{"formula": "BaSrLaTaO6", "sg": "Cm", "xc": "WC", "remark": "doubtful: the cell and its end members may not have kept one structure", "energy of mixing from Ba2LaTaO6 and Sr2LaTaO6 in the C2/m structure [meV/atom]": 4.601}